The reaction O-H* + HfCp(NMe2)3 → O-Hf(C5H5)(NMe2)2* + HNMe2 (HfCp(NMe2)3 = (cyclopentadienyl)tris(dimethylamido)hafnium) at a full inhibitor layer of HCOOH (bound by HCOOH + OH* → CHO2* + H2O; 6.7 per nm²), less one molecule per cell, on amorphous HfO2 with 6.7 OH per nm² (1.19 nm² cell, gas at 10 Pa) was studied in transition-state theory on ωB97M-V//r²SCAN+rVV10 (remark: not checked against measurements; a lower path may exist; a surface atom is drawn up, over an unknown barrier; from a constrained structure, not a true saddle; one patch of a glass that a learned potential made; other bonds change too; the top may be a constrained point on the way into the layer; with estimated vibrations), where its log10 of the rate constant of the reaction from the adsorbed state in s⁻¹ (250 °C) equals -12.0.
The reaction MoO2Cl2 → MoO2Cl* + Cl* at a full inhibitor layer of acetylacetone (enol) (bound by Hacac → C5H7O2* + ½ H2; 2.7 per nm²) on pristine W(110) (surface cell area 1.48 nm², p = 10 Pa) was studied in transition-state theory on optB88-vdW//r²SCAN+rVV10 (remark: not checked against measurements; from a constrained structure, not a true saddle; the top may be a constrained point on the way into the layer; with estimated vibrations), where its log10 of the rate constant of the reaction from the adsorbed state in s⁻¹ (400 °C) equals 5.3.
Within transition-state theory on ωB97M-V//r²SCAN+rVV10, the reaction O-H* + Ru(tmm)(CO)3 → O-Ru(CO)3(tmm·H)* (Ru(tmm)(CO)3 = tricarbonyl(trimethylenemethane)ruthenium) at a full inhibitor layer of aniline (bound by aniline + OH* → C6H6N* + H2O; 2.3 per nm²) on hydroxylated m-ZrO2(-111) with 4.5 bridging OH/nm² (surface cell area 1.33 nm², p = 10 Pa) (remark: not checked against measurements; from a constrained structure, not a true saddle; the true top may be higher; with estimated vibrations) is found to have a log10 of the rate constant of the reaction from the adsorbed state in s⁻¹ (250 °C) of -6.9.
Within transition-state theory on rev-vdW-DF2//r²SCAN+rVV10, the reaction Mo(CO)6 → MoC6O6(NH2)* (in which the surface's Si-N bond parts, with what it took from the surface in brackets) at a full inhibitor layer of pivalic acid (bound by tBuCOOH + NH2* → C5H9O2* + NH3; 3.4 per nm²) on amorphous Si3N4 with 4.3 NH2 and 4.3 NH per nm² (1.16 nm² cell, gas at 10 Pa) (remark: not checked against measurements; from a constrained structure, not a true saddle; its edge-sharing tetrahedra may be unusually reactive; one patch of a glass that a learned potential made; the slab has a lower form; with estimated vibrations) is found to have a log10 of the rate constant of the reaction from the adsorbed state in s⁻¹ (250 °C) of -38.7.